Calculated properties

Formula, Symmetry, Method, Remark, Result
CaTi2O4, Cmcm, Boltzmann equation in the hybrid HSE06, without scattering by spins, ratio of the best direction's lattice thermal conductivity to the worst's at 300 K by the Boltzmann equation in HSE06 1.27; lattice thermal conductivity in its worst direction at 300 K by the Boltzmann equation in HSE06 10.62 W/(m K); mean lattice thermal conductivity in HSE06 at 300 K 11.7 W/(m K)
NiSiO3, C2/c, Boltzmann equation in the hybrid HSE06, without scattering by spins, ratio of the best direction's lattice thermal conductivity to the worst's at 300 K by the Boltzmann equation in HSE06 2.48; lattice thermal conductivity in its worst direction at 300 K by the Boltzmann equation in HSE06 3.26 W/(m K); mean lattice thermal conductivity at 300 K by the Boltzmann equation in HSE06 5.09 W/(m K); mean lattice thermal conductivity in HSE06 at 300 K in grains of 20 nm 3 W/(m K)
ZnMnS2, Pna21, Boltzmann equation in the hybrid HSE06, without scattering by spins, ratio of the best direction's lattice thermal conductivity to the worst's at 300 K by the Boltzmann equation in HSE06 1.03; lattice thermal conductivity in HSE06 at 300 K in the worst direction 21.1 W/(m K); mean lattice thermal conductivity at 300 K by the Boltzmann equation in HSE06 21.35 W/(m K)
GeSi2N4, Cc, Boltzmann equation in the hybrid HSE06, -, ratio of the best direction's lattice thermal conductivity to the worst's at 300 K by the Boltzmann equation in HSE06 1.38; lattice thermal conductivity in HSE06 at 300 K in the worst direction 69.7 W/(m K); mean lattice thermal conductivity at 300 K by the Boltzmann equation in HSE06 81.62 W/(m K)
Ba2CuO3, Immm, Boltzmann equation in the hybrid HSE06, without scattering by spins, ratio of the best direction's lattice thermal conductivity to the worst's at 300 K by the Boltzmann equation in HSE06 1.26; lattice thermal conductivity in its worst direction at 300 K by the Boltzmann equation in HSE06 4.76 W/(m K); mean lattice thermal conductivity at 300 K by the Boltzmann equation in HSE06 5.24 W/(m K); mean lattice thermal conductivity in HSE06 at 300 K in grains of 50 nm 3.2 W/(m K)
NiGeO3, R-3, Boltzmann equation in the hybrid HSE06, without scattering by spins, ratio of the best direction's lattice thermal conductivity to the worst's at 300 K by the Boltzmann equation in HSE06 1.13; lattice thermal conductivity in its worst direction at 300 K by the Boltzmann equation in HSE06 15.58 W/(m K); mean lattice thermal conductivity at 300 K by the Boltzmann equation in HSE06 16.94 W/(m K)